Computed values

mBEEF gives triclinic IrScLu₅O₁₂ (P1) (remark: doubtful: it includes the strain energy of another functional's geometry) a mixing energy relative to Sc₆IrO₁₂ and Lu₆IrO₁₂ in the R3̄ structure of 2.149 meV per atom.